DFT results

Calculations on a randomly substituted solid solution of Sr2V0.25Ru0.75O4 in I4/mmm with hybrid DFT (HSE06) (remark: One of its two starts of the spins gave no result, and may have been far lower, so its energies are only upper limits) yield a calculated electronic band gap of 1.13 eV.